{"formula": "adsorbed I atom on F-precovered Rh(111), F precoverage 9.9 × 10¹⁴ cm⁻²", "case": "1.01 nm² cell", "xc": "rev-vdW-DF2", "shortest adsorbate-to-substrate I–Rh bond distance [Å]": 2.63}